DFT results

A neutral In vacancy in In2GaAl3As6 (C2/m) (36-atom cell, from the pure elements) was studied in r²SCAN+rVV10, where its defect formation energy equals 1.17 eV.
Within DFT-PBE, a neutral W vacancy in cubic tungstic oxide (32 atoms per supercell) is found to have a net spin moment of the cell of 6.002 μB and a largest spin moment on one atom of 0.700 μB.
Within r²SCAN+SOC, a substitutional Cd atom in bcc indium metal (site fraction 1/32) (remark: doubtful) is found to have a density of states within about 0.4 eV of the Fermi level of 0.492 states/eV per atom.
Al8C4OS3 (R3m) was studied in DFT-PBEsol, where its density equals 2.635 g/cm³, its mean distance to the nearest neighbour equals 1.988 Å, its lattice constant a equals 6.750 Å, its lattice constant c equals 18.01 Å, its mean distance from O to its 4 nearest neighbours equals 2.196 Å and its mean distance from S to its 4 nearest neighbours equals 2.379 Å.
S replacing N (next to 3 Mg and 1 Sn) in magnesium tin nitride (MgSnN2) (R3m) (site fraction 1/14) was studied in DFT-r2SCAN, where its lattice constant a equals 3.466 Å, its lattice constant c equals 16.89 Å, its mean distance from the doped site to its 4 nearest neighbours equals 2.420 Å and its change in volume per atom equals 4.236 %.
Within PBE+D4, a two-dimensional (2D) nanosheet of In2SeTe (R3m) (1L) is found to have a cleavage energy of 0.32 J/m2.
S4SnTi (C2/m) was studied in PBE+D3(BJ), where its lattice constant a equals 12.67 Å, its lattice constant b equals 3.523 Å, its lattice constant c equals 6.246 Å, its density equals 3.991 g/cm³, its mean distance to the nearest neighbour equals 2.467 Å and its β of the conventional cell equals 118.4 °.
A (11-20)-oriented surface of CdMg2O4Zn (P3m1) (film thickness 6.7 Å) was studied in DFT-PBE, where its electron affinity equals 4.09 eV.
Within vdW-DF-cx, gallium monoarsenide (GaAs) is found to have a bulk modulus of 66 GPa. As measured, GaAs (F-43m) has a bulk modulus of 75.5 GPa (zincblende, 300 K).
A neutral Cu-on-Ga antisite in LiCuGa2S4 (I-42m) (32-atom cell) was studied in DFT-PBEsol (remark: doubtful: the moment doesn't fit the electron count, so bands are partly filled on this k-mesh), where its net spin moment of the cell equals 0.557 μB and its largest spin moment on one atom equals 0.100 μB.
Cd2HgMgTe4 (Amm2) was studied in DFT-PBE, where its computed band gap equals 0.35 eV.
Within DFT-PBEsol, a neutral Hf vacancy in rutile hafnium dioxide (P4_2/mnm) (24 atoms per supercell) is found to have a net spin moment of the cell of 3.995 μB and a largest spin moment on one atom of 0.615 μB.
A neutral Ni vacancy in Al2NiRu (P4/mmm) (32 atoms per supercell) was studied in DFT-PBE, where its mean outward shift of the defect site's first shell of neighbours equals 0.002 Å and its largest shift of a host atom equals 0.048 Å.
Within DFT (LDA), a (11-20)-oriented surface of AsGaInN (R3m) (film thickness 3.7 Å) is found to have a surface energy of 0.66 J/m2.
Within optB88-vdW, a neutral Te-on-Se antisite defect in a sheet of InSbSeTe2 (35 atoms per supercell) is found to have a computed widest gap near the Fermi level of 0.477 eV and a computed gap between filled and empty levels of 0.477 eV.
Within DFT-PBEsol, a neutral Al vacancy in LaAlO3 (Imma) (40-atom cell) is found to have a largest spin moment on one atom of 0.225 μB.